transition-state theory on rev-vdW-DF2//r2SCAN+rVV10 predicts that the reaction [C6H4N3]H* + HfCl4 → [C6H4N3]HfCl3* + HCl at a full inhibitor layer of benzotriazole (bound by benzotriazole → C6H5N3*; 2.0 per nm²) on W (110), bare (surface cell area 1.48 nm², p = 10 Pa) (remark: not checked against measurements; an unconfirmed saddle; with estimated vibrations) has a common logarithm of the forward reaction rate coefficient (per second, from the adsorbed state) at 250 °C of -0.5.
transition-state theory on ωB97M-V//PBE0-D3(BJ) gives the gas-phase reaction SnH3(tBu) → SnH2 + isobutane (remark: not checked against measurements; unsure, as CCSD(T) disagrees) a log10 of the first-order rate coefficient at the high-pressure limit, in s⁻¹, at 200 °C of -11.8, a log10 of the first-order rate coefficient at the high-pressure limit, in s⁻¹, at 300 °C of -7.3 and a log10 of the first-order rate coefficient at the high-pressure limit, in s⁻¹, at 400 °C of -4.2.
RPBE//rev-vdW-DF2 predicts that HCO(a) → CH(a) + O(a) on the Rh(111) facet has a barrier height from the adsorbed reactant to the transition state of 1.38 eV.
DD-RSH-CAM gives a Si atom occupying an Al lattice site (SiAl) in zinc-blende aluminum arsenide (remark: a further charge may be stable; this method missed its lab check) a max. stable charge state q of 1 e and a q_min (lowest stable charge state) of 0.00 e.
r2SCAN gives an O atom (neighbours Zn at 1.87 Å (which has 4 O), Zn at 1.93 Å (4 O), Zn at 1.97 Å (4 O); 3.6 Å from the defect) at interstitial H (charge 0; as H on metal; nearest metals Zn at 1.7 Å, Zn at 1.7 Å, Ga at 2.9 Å, Zn at 3.0 Å and Zn at 3.1 Å) in amorphous Ga-Zn oxide (Ga:Zn = 1:5) (remark: a learned potential made the glass; the structure isn't a minimum in HSE06; this form is never the stable one in HSE06) a spin-up minus spin-down s-electron count in the atomic PAW sphere of 0.002 electrons and an atomic p spin population (PAW sphere) of 0.077 electrons.
HSE06 predicts that P_Se in free-standing monolayer 1T-HfSe2 (remark: depends on the cell's size; one charge is never the lowest in HSE06 (negative U); such values missed their lab check) has an E(0/1+) - E_VBM of 0.24 eV, a donor ionization energy (0/1+) of 1.12 eV and a (+1/0) charge transition level relative to the vacuum level of -5.90 eV.
r2SCAN gives a Ga atom (bonded to 5 O; 3.92 Å from the defect) at an O vacancy holding two H (charge 0; as two H on metals; the missing O was bonded to 2 Ga and 1 Zn; nearest metals Ga at 1.9 Å, Ga at 2.0 Å, Zn at 2.2 Å, Ga at 3.1 Å and Ga at 3.2 Å) in amorphous indium gallium zinc oxide with an atomic ratio of In:Ga:Zn = 1:3:2 (remark: such values missed their lab check; a learned potential made the glass) a nuclear quadrupole coupling constant C_Q of ⁷¹Ga of 11.2 MHz and a η (EFG) of 0.57.
CCSD(T)//ωB97X-D3(BJ) gives the gas-phase dissociative ionization e⁻ + RuH(CO)3 → RuH(CO)2 + CO⁺ + 2 e⁻ (remark: not checked against measurements) a reaction threshold energy from thermochemistry at 0 K of 15.56 eV.
r2SCAN on r2SCAN+rVV10 geometries predicts that a surface N atom (bonded to H and 2 Si; 1.3 Å below the surface's top heavy atom; one of 9 alike) of β-Si3N4(0001) with 6.0 F and 6.0 NH per nm² has an atoms-in-molecules (AIM) charge on N in the ground state of -1.98 e and a Bader charge of N with the core hole (hole charge included) of -1.57 e.
rev-vdW-DF2 gives the elementary step cyclo[C(CH2CH3)CH2CH2CHCHCH]* → cyclo[C(CH2CH3)CH2CHCHCHCH]* + H* on the Mo(321) surface (remark: not checked against measurements) a reaction energy with each species adsorbed separately of -0.54 eV.
HSE06 gives the Cl–C complex (Cl_i–C_Si) in diamond cubic silicon (most stable geometry for each charge state) a relaxation volume (charge state +1, electron reservoir at the VBM) of -4.5 Å^3, a charge-state +1 relaxation volume, Fermi level pinned to the conduction band edge of -7.4 Å^3, a (dE_f/dε_∥)_min over orientations, (001) biaxial strain, tension positive, q = +1, EF = E_VBM of 17 meV/%, a biaxial strain coefficient of the defect formation energy ((001) plane, tensile positive), highest value over all orientations, charge state +1, Fermi energy at the valence-band edge of 47 meV/%, a lowest slope of formation energy vs. tensile strain among defect orientations, uniaxial stress along [110], charge +1, Fermi level at the valence band maximum of -71 meV/% and a formation energy change per unit tensile strain under [110] uniaxial stress, highest value over orientations, q = +1, EF at the valence band maximum of 100 meV/%.
a collision-limit estimate on ωB97M(2)//PBE0-D3(BJ) predicts that the gas-phase reaction WF6(NH3) → WF6 + NH3 (remark: not checked against measurements) has a log10(k∞,max/s⁻¹) at 200 °C of 12.2.